In2Pd5Ge (space group Pbam, no. 55) by DFT-r2SCAN -> density ρ 10.70 g/cc, energy relative to the most stable decomposition products 23 meV per atom, crystal binding energy relative to isolated atoms 4.19 eV/atom, density of states at the Fermi energy 0.34 per eV per atom
Ni6Ir15Pt4Ga2 (space group C2/m) by DFT-r2SCAN -> density ρ 18.67 g/cc, energy relative to the most stable decomposition products 73 meV per atom, crystal binding energy relative to isolated atoms 6.12 eV/atom, density of states at the Fermi energy 0.91 per eV per atom
Cs12O3Te2 (space group P21/m, no. 11) by r²SCAN+rVV10 -> density ρ 3.87 g/cc, energy relative to the most stable decomposition products 23 meV per atom, crystal binding energy relative to isolated atoms 2.45 eV/atom, density of states at the Fermi energy 0.28 per eV per atom
Sc16Zn7RaO32 (space group P-43m, no. 215) by r²SCANh -> density ρ 4.64 g/cc, energy relative to the most stable decomposition products 58 meV per atom
FeGaB (space group Pmma) by DFT-r2SCAN -> density ρ 6.91 g/cc, energy relative to the most stable decomposition products 97 meV per atom, crystal binding energy relative to isolated atoms 4.65 eV/atom, density of states at the Fermi energy 0.32 per eV per atom
AlGa3O6 (space group Pna21, no. 33) by DFT-r2SCAN -> density ρ 5.61 g/cc, energy relative to the most stable decomposition products 15 meV per atom, crystal binding energy relative to isolated atoms 5.29 eV/atom
HfSc2O5 (space group Cmc21, no. 36) by DFT-r2SCAN -> density ρ 5.41 g/cc, energy relative to the most stable decomposition products 18 meV per atom, crystal binding energy relative to isolated atoms 7.40 eV/atom
Mn8KO16 (space group P1, no. 1) by r²SCAN+U -> density ρ 4.42 g/cc; vs experimental value: Mn8KO16 (cryptomelane, C2/m): density = 4.3 g/cm³
RuSmGe (space group I4/mmm, no. 139) by DFT-r2SCAN -> density ρ 8.67 g/cc, energy relative to the most stable decomposition products -63 meV per atom, density of states at the Fermi energy 0.35 per eV per atom
Pb6Au2Ni (space group P-62m, no. 189) by DFT-r2SCAN -> density ρ 12.66 g/cc, energy relative to the most stable decomposition products 61 meV per atom, crystal binding energy relative to isolated atoms 3.15 eV/atom, density of states at the Fermi energy 0.37 per eV per atom
Al9Ac2 (space group Cmcm, no. 63) by DFT-r2SCAN -> density ρ 4.80 g/cc, energy relative to the most stable decomposition products 17 meV per atom, crystal binding energy relative to isolated atoms 3.88 eV/atom, density of states at the Fermi energy 0.38 per eV per atom
Hf2ScTlS6 (space group P-31m, no. 162) by DFT-r2SCAN -> density ρ 4.82 g/cc, energy relative to the most stable decomposition products -5 meV per atom, crystal binding energy relative to isolated atoms 5.39 eV/atom